First-principles data

* amorphous indium zinc oxide with an atomic In:Zn ratio of 2:1, O atom (bonded to 3 In at 2.02 to 2.13 Å), defect-free, quenched sample 7: r²SCAN with semicore states (remark: such values missed their lab check; a learned potential made the glass) nuclear quadrupole coupling constant C_Q of ¹⁷O 4.16 MHz
* Ir(111) (clean surface), surface Ir atom (bonded to 9 Ir, and to Ga of the adsorbate; level with the adsorbate-free surface's top heavy atom; one of 3 alike) beside reacted GaEt3 (split into C2H5Ga (on Ir) and 2 × C2H5 (on Ir)), coverage 0.98 per nm²: r²SCAN ΔSCF on r²SCAN+rVV10 geometries (remark: its lab check passed, but had no case like this; other products may be lower) Ir 4f7/2 core-level binding energy (CLBE, Fermi-level reference, aligned to one measured peak) 60.29 eV, Ir 4f7/2 binding energy shift relative to the substrate peak -0.52 eV, ΔBE_initial(Ir 4f7/2) vs. substrate peak -0.58 eV, Ir 4f7/2 final-state shift vs. the substrate line 0.06 eV